Simulation summary

| Crystal | Space group | System | Functional | Remark | Result |
|---|---|---|---|---|---|
| Al4TeS3Se2 | Cm | - | HSE06 | - | calculated E_g 3.34 eV |
| TaMnRuGa | F-43m | (110) surface, 6.4 Å film | HSE06 | - | density of states within about 0.2 eV of the Fermi energy 0.286 states/eV per atom; spin polarization ratio near the Fermi energy -11.17 %; largest local magnetic moment (spin contribution) 4.047 Bohr magnetons |
| MgLaGa2Al | I-4m2 | neutral antisite Al on the Mg sublattice (AlMg), 25-atom supercell | r²SCAN+D4+SOC | - | density of states within about 0.4 eV of the Fermi energy 0.413 states/eV per atom |
| BaMgAu2Zn | - | (100) film, about 9 Å thick, with Cd for the outermost Au | HISS | - | work function 3.10 eV |
| Li2Tl | Cmcm | Pb substituting for Tl (PbTl), 1-in-12 replacement | r²SCAN | - | substitutional energy -0.39 eV |
| C14 Laves phase ScTc2 | - | Mg substituting for Sc (MgSc), 1-in-12 replacement | r²SCAN | - | substitutional energy 1.10 eV |
| La3Ni7Cu2 | C2/m | Ag substituting for Ni (AgNi) (6-fold site), 1-in-21 replacement | HSE06 | doubtful: it includes the strain energy of another functional's geometry | substitutional energy 0.62 eV |
| Co2S25 | P1 | far configuration | LDA | - | total magnetic moment per cell 2.024 Bohr magnetons; largest local magnetic moment (spin contribution) 1.387 Bohr magnetons |
| Pb4CdS5 | I4/m | - | r²SCAN+rVV10 | - | harmonic mean of the directional hole effective masses 0.339 m_0 |
| TiMn2 | Fd-3m | neutral He interstitial (He_i), 24-atom supercell | r²SCAN | doubtful | maximum host-atom displacement 0.242 angstrom |
| (100) HfFe4Ge6 surface | I-42m | 9.1 Å slab | PBEsol | - | largest local magnetic moment (spin contribution) 2.203 Bohr magnetons |
| RuZnO4 | P2/c | (001) surface, 10.0 Å film | r²SCAN | - | surface formation energy 1.01 J m-2 |